Within HSE06 on r2SCAN geometries, an O atom (bonded to 1 Ga and 3 Zn at 1.91 to 2.12 Å) in amorphous InGaZnO4 (cooled at 270 K/ps) (defect-free, quenched sample 2) (remark: such values missed their lab check; a learned potential made the glass) is found to have a ¹⁷O QCC (C_Q) of 3.00 MHz.